Simulation summary

LAK on r²SCAN geometries run on amorphous InGaO_x (In/Ga = 1/5), O atom (bonded to 3 Ga; 3.67 Å from the defect) at an O vacancy (charge 0; the missing O was bonded to 2 In and 2 Ga; nearest metals Ga at 1.0 Å, Ga at 2.2 Å, In at 2.2 Å, In at 2.8 Å and Ga at 3.2 Å) (remark: such values missed their lab check; a learned potential made the glass) finished: ¹⁷O quadrupole coupling C_Q (eQV_zz/h) = 4.14 MHz
r²SCAN with semicore states run on amorphous InGaO_x (In/Ga = 2/1), O atom (bonded to 3 In at 2.06 to 2.28 Å), melt-quench model no. 3, without defects (remark: such values missed their lab check; a learned potential made the glass) finished: ¹⁷O quadrupole coupling C_Q (eQV_zz/h) = 6.39 MHz
HSE06 on r²SCAN geometries run on amorphous indium gallium zinc oxide with an atomic ratio of In:Ga:Zn = 10:1:1, O atom (neighbours In at 2.13 Å (which has 4 O), In at 2.21 Å (5 O), In at 2.38 Å (6 O), In at 2.40 Å (5 O); 2.5 Å from the defect) at an O vacancy (charge +2; the missing O was bonded to 4 In; nearest metals In at 2.3 Å, In at 2.5 Å, In at 2.5 Å, In at 3.1 Å and In at 3.6 Å) (remark: such values missed their lab check; a learned potential made the glass; the sign means little, as η is near 1) finished: ¹⁷O quadrupole coupling C_Q (eQV_zz/h) = -1.48 MHz, electric field gradient asymmetry parameter = 0.96
DFT-r2SCAN run on amorphous In-Ga oxide (In:Ga = 1:2), O atom (bonded to 3 In and 1 Ga; to 2 In and 1 Ga without the defect; 2.60 Å from the defect) at interstitial H (charge -1; as H on metal; nearest metals In at 1.9 Å, In at 2.0 Å, Ga at 3.2 Å, Ga at 3.2 Å and In at 3.5 Å) (remark: such values missed their lab check; a learned potential made the glass; usually not the lowest form at this charge; includes a lasting rearrangement of the glass) finished: ¹⁷O quadrupole coupling C_Q (eQV_zz/h) = 1.98 MHz, electric field gradient asymmetry parameter = 0.31
HSE06 on r²SCAN geometries run on amorphous InZnO_x (In/Zn = 1/5), O atom (bonded to 1 In and 3 Zn; 3.36 Å from the defect) at an O vacancy (charge 0; the missing O was bonded to 2 In and 2 Zn; nearest metals In at 1.5 Å, Zn at 2.0 Å, In at 2.5 Å, Zn at 2.5 Å and Zn at 3.3 Å) (remark: such values missed their lab check; a learned potential made the glass; includes a lasting rearrangement of the glass) finished: ¹⁷O quadrupole coupling C_Q (eQV_zz/h) = -1.84 MHz
DFT-r2SCAN run on amorphous GaZnO_x (Ga/Zn = 1/5), O atom (bonded to 1 Ga and 3 Zn; 2.99 Å from the defect) at interstitial H (charge -1; as H on metal; nearest metals Zn at 1.6 Å, Zn at 1.8 Å, Zn at 3.1 Å, Zn at 3.2 Å and Ga at 3.3 Å) (remark: such values missed their lab check; a learned potential made the glass; usually not the lowest form at this charge) finished: ¹⁷O quadrupole coupling C_Q (eQV_zz/h) = 2.62 MHz, electric field gradient asymmetry parameter = 0.12
LAK on r²SCAN geometries run on amorphous InGaO_x (In/Ga = 3/1), O atom (bonded to 3 In; 3.56 Å from the defect) at interstitial H (charge -1; as H on metal; nearest metals Ga at 1.6 Å, In at 2.4 Å, In at 3.1 Å, In at 3.3 Å and Ga at 3.6 Å) (remark: such values missed their lab check; a learned potential made the glass; usually not the lowest form at this charge; includes a lasting rearrangement of the glass) finished: ¹⁷O quadrupole coupling C_Q (eQV_zz/h) = 5.01 MHz
LAK on r²SCAN geometries run on amorphous GaZnO_x (Ga/Zn = 1/2), O atom (bonded to 1 Ga and 2 Zn; 2.79 Å from the defect) at an O vacancy holding one H (charge -1; as H on metal; the missing O was bonded to 1 Ga and 2 Zn; nearest metals Zn at 1.5 Å, Ga at 1.6 Å, Zn at 1.9 Å, Ga at 3.2 Å and Zn at 3.2 Å) (remark: such values missed their lab check; a learned potential made the glass; metals trap two of the electrons, and in HSE06 such forms are almost never as stable as charge +1; the sign means little, as η is near 1) finished: ¹⁷O quadrupole coupling C_Q (eQV_zz/h) = 3.83 MHz